Q: What does scalar-relativistic MP2 give for an isolated pair of neutral Sb and Pb atoms (lowest electronic state found, relative to the separate atoms) (remark: not checked against measurements; lacks spin-orbit coupling, which matters here)?
A: The interaction potential at an internuclear distance of 2 Å is 2.747 eV, the interaction potential at an internuclear distance of 2.2 Å is -0.286 eV and the interaction potential at an internuclear distance of 2.4 Å is -1.685 eV.

Q: What does scalar-relativistic MP2 give for an isolated pair of neutral Ar and Ca atoms (lowest electronic state found, relative to the separate atoms) (remark: not checked against measurements)?
A: The interaction potential at an internuclear distance of 1.8 Å is 6.550 eV, the interaction potential at an internuclear distance of 2 Å is 3.289 eV, the interaction potential at an internuclear distance of 2.2 Å is 1.714 eV, the interaction potential at an internuclear distance of 2.4 Å is 0.963 eV, the interaction potential at an internuclear distance of 2.6 Å is 0.594 eV and the interaction potential at an internuclear distance of 2.8 Å is 0.393 eV.

Q: What does scalar-relativistic LDA give for an isolated pair of neutral Re and Hg atoms (lowest electronic state found, relative to the separate atoms) (remark: not checked against measurements)?
A: The interaction potential at an internuclear distance of 1 Å is 330.0 eV and the interaction potential at an internuclear distance of 1.1 Å is 207.2 eV.

Q: What does scalar-relativistic ωB97M-V give for a single gas-phase pair of neutral Al and Se atoms (lowest electronic state found, relative to the separate atoms) (remark: not checked against measurements)?
A: The interaction potential at an internuclear distance of 2 Å is -3.339 eV.